Simulation summary

Formula; Space group; Functional; Result
La2Zn6Ge3; P-62m; r2SCAN; "NN Zn–Zn separation 2.49 Å; Zn–Ge nearest-neighbor distance 2.53 Å; La–Ge nearest-neighbor distance 3.17 Å"
Ca13Al14; C2/m; r2SCAN; "NN Al–Al separation 2.63 Å; Ca–Al nearest-neighbor distance 3.13 Å"
TiAgAu; P4/nmm; r2SCAN; "Ti–Au nearest-neighbor distance 2.73 Å; NN Ag–Ag separation 2.80 Å"
Y7Co2Se2; Imm2; r2SCAN; "Y–Co nearest-neighbor distance 2.83 Å; Y–Se nearest-neighbor distance 2.98 Å"
Hf2Be17; R-3m; r2SCAN; "NN Be–Be separation 2.11 Å; Hf–Be nearest-neighbor distance 2.63 Å"
Y3Ag2Al7; R-3m; r2SCAN; "Ag–Al nearest-neighbor distance 2.68 Å; NN Al–Al separation 2.71 Å; Y–Al nearest-neighbor distance 3.17 Å; Y–Ag nearest-neighbor distance 3.20 Å"
AcPtSn2; Cmcm; r2SCAN; "Pt–Sn nearest-neighbor distance 2.64 Å; Ac–Sn nearest-neighbor distance 3.54 Å"
Na4HgTl3; P-4m2; r2SCAN; "Na–Hg nearest-neighbor distance 3.17 Å; NN Na–Na separation 3.17 Å; Na–Tl nearest-neighbor distance 3.19 Å; NN Tl–Tl separation 3.23 Å"
SrDySi4N7; P63mc; r2SCAN; "Si–N nearest-neighbor distance 1.70 Å; Dy–N nearest-neighbor distance 2.31 Å; Sr–N nearest-neighbor distance 2.93 Å"
CoP2O7; P21/c; r²SCAN+U; "P–O nearest-neighbor distance 1.51 Å; Co–O nearest-neighbor distance 1.82 Å"
Na6NiBr6Cl2; Fm-3m; r²SCAN+U+rVV10; "Ni–Br nearest-neighbor distance 2.61 Å; Na–Cl nearest-neighbor distance 2.87 Å"
ZrTaTe4; P-3m1; r²SCAN+rVV10; "Ta–Te nearest-neighbor distance 2.81 Å; Zr–Te nearest-neighbor distance 2.88 Å"
Co4Ir3; I4/mmm; r2SCAN; "NN Co–Co separation 2.41 Å; Co–Ir nearest-neighbor distance 2.59 Å"
Gd7CoI12; P1; r²SCAN+rVV10; "Gd–Co nearest-neighbor distance 2.59 Å; Gd–I nearest-neighbor distance 3.05 Å"
C8H10FeN4O6S2; P-1; r²SCAN+rVV10; Fe–O nearest-neighbor distance 2.04 Å
AgNb2S4; P3m1; r²SCAN+rVV10; "Ag–S nearest-neighbor distance 2.40 Å; Nb–S nearest-neighbor distance 2.46 Å"
V7Fe; I4/mmm; r2SCAN; "V–Fe nearest-neighbor distance 2.54 Å; NN V–V separation 2.54 Å"
La6RhPt2; P21/c; r2SCAN; "La–Rh nearest-neighbor distance 2.78 Å; La–Pt nearest-neighbor distance 2.95 Å"
TlNiPtO4; Imma; r²SCAN+U; "Pt–O nearest-neighbor distance 2.04 Å; Ni–O nearest-neighbor distance 2.09 Å; Tl–O nearest-neighbor distance 2.24 Å"
Tl3YPu2S6; C2/m; r²SCAN+rVV10; "Y–S nearest-neighbor distance 2.75 Å; Pu–S nearest-neighbor distance 2.79 Å; Tl–S nearest-neighbor distance 3.22 Å"
NaGdSiS4; P21; r2SCAN; "Si–S nearest-neighbor distance 2.09 Å; Gd–S nearest-neighbor distance 2.77 Å; Na–S nearest-neighbor distance 2.90 Å"
Mg13Al14; Im-3m; r2SCAN; "NN Al–Al separation 2.77 Å; NN Mg–Mg separation 2.92 Å; Mg–Al nearest-neighbor distance 2.99 Å"
K3Pu(BO3)2; C2/m; r2SCAN; "B–O nearest-neighbor distance 1.38 Å; Pu–O nearest-neighbor distance 2.37 Å; K–O nearest-neighbor distance 2.68 Å"
Ca2CuGe3; P6/mmm; r2SCAN; "Cu–Ge nearest-neighbor distance 2.32 Å; Ca–Ge nearest-neighbor distance 3.20 Å"
C4H6FO6Tb; C2/m; r²SCAN+rVV10; "H–O nearest-neighbor distance 0.98 Å; H–C nearest-neighbor distance 1.09 Å; C–O nearest-neighbor distance 1.25 Å; Tb–F nearest-neighbor distance 2.23 Å"
CaAuZn2Si; I4mm; r2SCAN; "Au–Si nearest-neighbor distance 2.44 Å; Zn–Si nearest-neighbor distance 2.48 Å; Ca–Au nearest-neighbor distance 3.16 Å"
Yb4Mn2Sn5; C2/m; r2SCAN; "Mn–Sn nearest-neighbor distance 2.74 Å; NN Sn–Sn separation 2.83 Å; Yb–Sn nearest-neighbor distance 3.13 Å"
BaMgBe2(BO3)2F2; P-3c1; r2SCAN; "B–O nearest-neighbor distance 1.38 Å; Be–F nearest-neighbor distance 1.62 Å; Mg–O nearest-neighbor distance 2.11 Å; Ba–F nearest-neighbor distance 2.70 Å"
HgSnCl4; C2/c; r²SCAN+rVV10; "Hg–Cl nearest-neighbor distance 2.34 Å; Sn–Cl nearest-neighbor distance 2.62 Å"
Na2CaGe6O14; C2; r2SCAN; "Ge–O nearest-neighbor distance 1.68 Å; Ca–O nearest-neighbor distance 2.41 Å; Na–O nearest-neighbor distance 2.42 Å"
BaSc4Al5; P4/mmm; r2SCAN; "Sc–Al nearest-neighbor distance 2.90 Å; NN Ba–Ba separation 3.49 Å"
Ba3B2Se6; C2/m; r²SCAN+rVV10; "B–Se nearest-neighbor distance 1.94 Å; Ba–Se nearest-neighbor distance 3.22 Å"